Computed values

According to GGA-PBEsol, Pt3Ge (C2/m) (at 12 GPa) (remark: doubtful) has an electronic density of states near the Fermi level (within about 0.2 eV) of 0.225 states/eV per atom.

According to r²SCAN, alpha-WB (uniaxial strain ε = -3% along [001]) has an avg. transverse strain εT of 0.884 %.

According to GGA-PBEsol, IrCu₂Al₃ (P4/mmm) (remark: without LO-TO splitting) has a maximum zone-center phonon frequency (no LO-TO splitting) of 379 cm⁻¹.

According to LDA, rock salt YAs (Fm3̄m) has a bulk modulus B of 90 GPa.

At the MACE-MPA-0+D3(BJ) (machine-learned potential) level, ScSb₃Se₂Te₄ (R3m) (remark: without LO-TO splitting) shows a maximum zone-center phonon frequency (no LO-TO splitting) of 228 cm⁻¹.

At the HSE06@PBE level, Mg₂PBr (R3m) shows a calculated min. direct gap of 1.182 eV.

At the CHGNet 0.3.0 (machine-learned potential) level, GaAlP₂ (P4̄m2) shows a volume per atom of 20.9 Å³/atom.

According to GGA-PBEsol, Ti₂WMoAl₁₂ (I4/mmm) (at 6 GPa) has a volume per atom of 14.5 Å³/atom.

At the GGA-PBEsol level, Sn₄S₇Se (R3m) (+1.2% (0001) biaxial strain) shows a calculated min. direct gap of 0.822 eV.

At the LDA level, Sc₂MnS₄Cl₂ (I4/mmm) (remark: doubtful: the average over energy may be far from the value at the Fermi level itself, and can even change the other way) shows a spin polarisation of the electronic states near the Fermi level of 87.08 %.

At the r²SCAN level, PbMg₂SSe₂ (P3̄m1) shows a calculated min. direct gap of 2.166 eV.

At the GFN1-xTB (tight binding) level, CuPt-ordered GaAlAs₂ (uniaxial strain ε = +3% along [0001]) shows a volume per atom of 23.2 Å³/atom.

According to GGA-PBEsol, Sn₂GeSi (P4̄m2) (remark: doubtful) has a C44 of 37.13 GPa, a νH of 0.276, a Vickers hardness predicted by an empirical model of 4.529 GPa, a polycrystalline longitudinal sound velocity of 4.370 km/s, an isotropic aggregate VS of 2.432 km/s and a Debye temperature (elastic) of 266.6 K.

According to PBE+U, GdRh₄B₄ (P4₂/nmc) has an E_f of -0.57 eV per atom.

At the LDA level, Sb₄GaVO₁₀ (Cm) (remark: doubtful: it includes the strain energy of another functional's geometry) shows an E_f of -1.72 eV per atom.

According to PBE+D3(BJ), HfTi4S3Se7 (P3m1) (+1.2% biaxial strain in the (0001) plane) has an energy difference ΔE with respect to the unstrained lattice of 2.046 meV per atom and a mean in-plane stress (negative in compression) of 1.631 GPa.

At the GGA-PBE level, Ru₃Rh (Pm3̄m) (+1% (110) biaxial strain) shows a lowest zone-centre optic mode frequency (negative when imaginary) of 97.11 cm⁻¹.

According to CHGNet 0.3.0 (machine-learned potential), AlB2-type YB2 (P6/mmm) (remark: without LO-TO splitting) has a maximum zone-center phonon frequency (no LO-TO splitting) of 423 cm⁻¹.

At the GGA-PBEsol level, In₂AlP₂Sb (Imm2) (uniaxial strain ε = +2% along [001]) shows an energy difference ΔE with respect to the unstrained lattice of 1.847 meV per atom and a stress along the uniaxial loading direction (positive for tension) of 1.147 GPa.

At the GGA-PBEsol level, Ni₄TiSiO₈ (F4̄3m) shows a density ρ of 5.389 g/cc, a nearest-neighbor distance averaged over all atoms of 1.823 Å, a cell parameter a of 8.147 Å and a ⟨d⟩ from the Si site to its 4 NNs of 1.673 Å.

According to GGA-PBEsol, LiAlPI (P6₃mc) (+2% (0001) biaxial strain) has a volume per atom of 26.6 Å³/atom.

At the PET-MAD-S 1.6+D3(BJ) (machine-learned potential) level, InGaAl₂Se₆ (Cm) (+2.4% (001) biaxial strain) shows an energy difference ΔE with respect to the unstrained lattice of 7.859 meV per atom and a mean in-plane stress (negative in compression) of 1.882 GPa.

According to HSE06@PBE, CaAl2HfO6 (Imm2) has a calculated VBM–CBM gap of 6.11 eV.

At the PET-MAD-S 1.6 (machine-learned potential) level, Pd₂NI (P4₂) (remark: without LO-TO splitting) shows a maximum zone-center phonon frequency (no LO-TO splitting) of 771 cm⁻¹.